Computed values

Q: What does RPBE on r2SCAN geometries give for La in solid solution in CHf (space group #225) (rich limits set by the pure elements or spontaneous vacancies, ignoring other compounds) (remark: the same calculation in r2SCAN missed its lab check; this route is in doubt)?
A: The Hf-rich equilibrium activation enthalpy of diffusion via V_Hf, with its most stable site as the zero of energy is 9.74 eV and the equilibrium E_a for Hf-vacancy-assisted diffusion from the ground-state site, C-rich is 8.62 eV.